Calculated properties

Calculations on cubic PbBi (Fm-3m, No. 225) with PET-OMAD-S (machine-learned potential) yield a formation energy of 0.08 eV per atom.